DFT results

| compound | space group | method | result |
|---|---|---|---|
| MgBi2O6 | P-31m | MACE-MPA-0 (machine-learned potential) | softest optical mode frequency at q = 0 (negative if unstable) 40.38 cm^-1 |
| Fe2Mn | No. 12 | r²SCAN | theoretical Eg 0.00 eV |